DFT results

| Formula | System | Theory | Remark | C Bader charge (ground state) [e] | Initial-state C 1s CLS range over like atoms (max − min) [eV] |
|---|---|---|---|---|---|
| OH-terminated α-cristobalite SiO2(101) bearing 4.9 single Si–OH groups per square nanometer | C atom (in C6H19N3Sb; bonded to 3 H and N; C-N 1.45 Å; one of 4 alike) of reacted Sb(NMe2)3 (turned into C6H19N3Sb (with H from the slab, on O)), surface coverage 0.61 nm⁻² | r2SCAN on r2SCAN+rVV10 geometries | other products may be lower | 0.45 | 0.14 |